Simulation summary

Compound	Space group	Case	Functional	Calculated surface bandgap E<sub>g</sub> [eV]
luzonite-type InGa<sub>3</sub>P<sub>4</sub> (210) surface	P-43m	terminated by half a plane of Ga over P	r2SCAN meta-GGA	1.29